DFT results

Task: estimate the DFT (PBEsol) result for Li2NaGa2 (I4/mmm).
Answer: V/N 20.7 A^3/atom

Q: What does DFT (PBEsol) give for an isolated sheet of TlGaTe2 (thallium gallium telluride) (remark: doubtful)?
A: The IP is 5.21 eV.

Task: estimate the DFT (PBE) result for wurtzite mercury sulfide (P63mc) (-3.6% uniaxial strain along [11-20], other dimensions held).
Answer: calculated band gap 0.00 eV
Measurements on unstrained HgS (phase not stated) find a band gap of 2.0 eV (pigment vermilion).

Task: estimate the r2SCAN meta-GGA result for SnSiO4 (Pc) (-1% biaxial strain in the (001) plane) (remark: doubtful).
Answer: reciprocal of the direction-averaged inverse hole effective mass 4.875 m₀